NaAlS2 (I-4m2, no. 119); OFR2; V/N: 19.8 A^3/atom
LaAg2Sn2 (I4/mmm, no. 139); SOGGA11; V/N: 25.9 A^3/atom
NbPt (P4/mmm, no. 123); LDA; V/N: 15.5 A^3/atom
MgGa3O (Pm-3m, no. 221); MACE-MPA-0 (machine-learned potential); V/N: 16.9 A^3/atom
Sr2OsRuFe2Si4 (C222, no. 21); PBEsol (remark: not the ground state); V/N: 17.0 A^3/atom
Sc2HfN2 (Immm, no. 71); PET-OMat-S (machine-learned potential); V/N: 14.1 A^3/atom
TiP (R3m); HSE06; V/N: 15.2 A^3/atom
SnPbSi (P3m1); LDA; V/N: 29.3 A^3/atom